When RuIr5 [#65] (+1% biaxial strain in the (001) plane) is calculated with DFT (LDA), the density of states within about 0.2 eV of the Fermi level is 0.895 states/eV per atom.
We ran hybrid DFT (HSE06) on Cu2ZnBr4 [#111] (at 1.5 GPa) and found that its lattice constant a is 5.640 Å, its lattice constant c is 5.486 Å, its density is 4.873 g/cm³, its mean distance to the nearest neighbour is 2.432 Å, its shortest distance from Br to its first shell of neighbours is 2.424 Å and its longest distance from Br to its first shell of neighbours is 2.453 Å.
We ran rSCAN on Zn4S3Te [#160] (-4.5% uniaxial strain along [0001]) and found that its calculated band gap is 0.9 eV.
We ran MACE-MPA-0 (machine-learned potential) on TiRhZn [#164] and found that its lowest optical phonon at the zone centre (negative if imaginary) is 88.00 cm⁻¹.
When Fe6InSi [#123] is calculated with PET-OMat-S (machine-learned potential) (remark: without LO-TO splitting), the top optical phonon is 324 cm-1.
We ran TPSS on Rh3PtGa2 [#10] (+2% biaxial strain in the (001) plane) and found that its density of states within about 0.2 eV of the Fermi level is 0.721 states/eV per atom.
We ran DFT-PBEsol on zinc indate (ZnIn2O4) [#63] and found that its calculated smallest direct gap is 0.782 eV.
When Cd3MgS4 [#38] is calculated with hybrid DFT (HSE06), the calculated smallest direct gap is 2.583 eV.
We ran MACE-MPA-0 (machine-learned potential) on Ba2MgAs2 [#36] and found that its shear modulus (Hill average) is 18.29 GPa, its Young's modulus (Hill average) is 46.31 GPa, its Poisson's ratio (Hill average) is 0.266, its longitudinal speed of sound in a polycrystal is 3.580 km/s, its transverse speed of sound in a polycrystal is 2.021 km/s and its elastic Debye temperature is 208.0 K.
We ran r²SCAN+SOC on VRh2Ga [#225] and found that its calculated band gap is 0.0 eV.
We ran EAM (force field) on Heusler TiCo2Al [#225] (+2% uniaxial strain along [110], other dimensions held) and found that its energy relative to the unstrained cell is 2.862 meV/atom and its uniaxial stress, positive in tension is 3.208 GPa.
When rutile-type iridium dioxide is calculated with rev-vdW-DF2, the density of states within about 0.2 eV of the Fermi level is 0.507 states/eV per atom.
When Cr2Sn [#139] is calculated with DFT (LDA), the energy of formation is 0.3 eV/atom.
When D019 WCo3 [P63/mmc] (-3% uniaxial strain along [0001], other dimensions held) is calculated with hybrid DFT (HSE06), the net moment is 0.6 μB/atom.
When BeHgZn2Te4 [#82] is calculated with PET-OMat-S (machine-learned potential), the lowest optical phonon at the zone centre (negative if imaginary) is 42.98 cm⁻¹, the mean lattice thermal conductivity at 300 K is 2.817 W/(m K), the lattice thermal conductivity across the c axis at 300 K is 3.120 W/(m K), the lattice thermal conductivity along the c axis at 300 K is 2.209 W/(m K) and the mean lattice thermal conductivity at 300 K with a single isotope of each element is 2.863 W/(m K).
We ran r²SCAN-L on InAl4P2Sb3 [Cm] and found that its volume is 26 Å³/atom.